{"formula": "the reaction Ir(cod)(Cp)* + H* → Ir(cod)* + CpH* on Ir(211) precovered with 5.5 H per nm²", "case": "1.82 nm² cell, cod: 1,5-cyclooctadiene", "xc": "RPBE//rev-vdW-DF2", "remark": "an adsorbate's ring lies on the surface, and has nearly left its metal; the barrier may be far too high, as the path may not begin at the reactant's lowest pose; the path may rise further; the barrier may be too low, as DFT didn't follow the whole path; only an estimate, as no saddle converged", "activation energy E_a (reference: reactants adsorbed separately) [eV]": 0.85}
{"formula": "(101) surface of α-cristobalite SiO2 with 4.9 Q³ silanols/nm²", "case": "band of the Hf-O stretch of O bonded to Hf and Ti (mixed with the Hf-O stretch of OH bonded to Hf; one mode per cell) at the reacting site after the step Hf-O-H* + Ti(OMe)4 → Hf-O-Ti(OMe)3* + MeOH (earlier: HfCl4 binds at O-H and loses Cl as HCl, then H2O replaces the grafted group's Cl with OH, releasing HCl (three times)), cell covering 1.6 square nanometres", "xc": "r2SCAN+rVV10", "remark": "the product may have lower forms; less sure, as it couples to atoms that were held", "portion of the band attributable to the stated motion [%]": 54}
{"formula": "W2C", "sg": "P-31m", "case": "osmium hopping between interstitial positions", "xc": "RPBE on r2SCAN geometries", "remark": "not checked against measurements", "barrier to migration parallel to the (001) plane [eV]": 0.49, "3D migration barrier [eV]": 1.52, "dissolution energy of Os at the rate-limiting saddle point (reference: bulk osmium) [eV]": 6.50}
{"formula": "fluorinated anatase TiO2 (101) with 5.2 terminal F per nm² plus 5.2 bridging F per nm²", "case": "O atom (in Cl2MoO2; bonded to Mo) of reacted MoO2Cl2 (turned into Cl2FMoO2 (with F from the slab, on F and Ti)), adsorbed at an areal density of 0.86/nm²", "xc": "HSE06 ΔSCF on r2SCAN+rVV10 geometries", "remark": "not checked against measurements; other products may be lower", "ΔBE(O 1s) vs. O bonded to Mo in MoO2Cl2(g) [eV]": 0.39}
{"formula": "homogeneous gas reaction in which IrCl3 oxidatively adds SiH2Cl2 to afford IrH(SiHCl2)Cl3", "xc": "CCSD(T)//ωB97X-D3(BJ)", "remark": "the same calculation in ωB97M-V missed its lab check on activation energies; strong spin-orbit coupling is left out; its basis overbinds saddles with such heavy atoms, so the barrier is probably too low", "enthalpy of the transition state at 298 K relative to the separated reactants for step 1 of 2 on the triplet pathway [kJ mol⁻¹]": -24.2}
{"formula": "sapphire (Al2O3)", "case": "carbon incorporated on the oxygen sublattice neighboring carbon incorporated on the oxygen sublattice, charge 0, C1 symmetry, atom: one of the defect's two C, with 1 C and 3 Al as neighbours", "xc": "r2SCAN", "largest wavenumber from the one-atom partial Hessian (rest of the lattice frozen) [1/cm]": 888, "Einstein-oscillator wavenumber ν̃_E for one atom vibrating along its second-stiffest axis in an otherwise rigid lattice [1/cm]": 699, "Einstein-oscillator wavenumber ν̃_E for one atom vibrating along its axis of smallest force constant in an otherwise rigid lattice [1/cm]": 625}
{"formula": "TaN", "sg": "P-62m", "case": "ε phase, uniaxial tension along [10-10], other stresses relaxed", "xc": "r2SCAN", "bond distance r_Ta–N (bond with the largest elongation, ε_tensile = 0%) [Å]": 2.041, "bond distance r_Ta–N (bond with the largest elongation, ε_tensile = 1%) [Å]": 2.049, "bond distance r_Ta–N (bond with the largest elongation, ε_tensile = 2.5%) [Å]": 2.061, "bond distance r_Ta–N (bond with the largest elongation, ε_tensile = 5%) [Å]": 2.081, "bond distance r_Ta–N (bond with the largest elongation, ε_tensile = 7.5%) [Å]": 2.102, "bond distance r_Ta–N (bond with the largest elongation, ε_tensile = 10%) [Å]": 2.124}
{"formula": "diffusion of the interstitial B in bulk tetragonal MoSi2", "xc": "RPBE", "remark": "the same calculation in r2SCAN missed its lab check", "migration energy barrier [eV]": 1.80}
{"formula": "pseudomorphic Si0.5Ge0.5/Si(001)", "case": "Ge atom (bonded to 2 Si at 2.40 Å and 1 Ge at 2.58 Å; 2.1 Å from the defect's centre; 2.1 Å into the Si0.5Ge0.5 from the interface) at a Ge vacancy (charge 0; 0.7 Å into the Si0.5Ge0.5 from the interface) in a stack", "xc": "PBEsol ΔSCF on HSE06 geometries", "remark": "atoms' shifts narrowly missed their lab check; one small model of the interface; includes a wider rearrangement of the stack; atoms move off their sites", "E_B(Ge 2p) − ⟨E_B⟩(Ge 2p inside defect-free Si0.5Ge0.5) [eV]": -0.19, "initial-state contribution to the Ge 2p core-level shift relative to the mean line position inside defect-free Si0.5Ge0.5 [eV]": 0.07, "core-hole relaxation part of the Ge 2p chemical shift with respect to the mean line inside the defect-free Si0.5Ge0.5 [eV]": -0.26}
{"formula": "Al on Hf's site in a stack of monoclinic HfO2(010) between Mo(110) electrodes", "case": "in monoclinic HfO2, 8.2 Å from the outermost electrode layer at interface 1, site with 7 O nearest neighbours, areal density 9.4×10¹³ cm⁻²", "xc": "LAK", "remark": "one site in one model", "charge state q(E_F = E_F,electrode) [e]": -1, "number of electrons transferred from the defect to the electrode (Bader)": -0.26, "atoms-in-molecules (AIM) net charge on the aluminum atom [e]": 2.60}
{"formula": "w-AlN", "case": "carbon incorporated on the nitrogen sublattice neighboring scandium incorporated on the aluminum sublattice, charge 0, spin 1/2, about C3v symmetry, nucleus: N with 4 Al at 1.90 to 1.93 Å, 5.13 Å from the atom with the most spin", "xc": "DD-PBE0 on HSE06 geometries", "isotropic ¹⁴N hfcc [MHz]": 0.35, "¹⁴N anisotropic hyperfine constant b (A∥ = a + 2b) [MHz]": 0.22, "C_Q(¹⁴N) [MHz]": 0.30, "atomic spin population (Voronoi partitioning) [electrons]": 0.003}
{"formula": "an extra Ir atom in amorphous Y2O3", "case": "Fermi level at mid-gap", "xc": "HSE06 on r2SCAN geometries", "remark": "not checked against measurements; a learned potential made the glass", "energetically favored charge state [e]": 1}